First-principles data

Within PET-OMAD-S (machine-learned potential), In₃AlGa₂P₆ (P31m) is found to have a bulk modulus K of 71 GPa.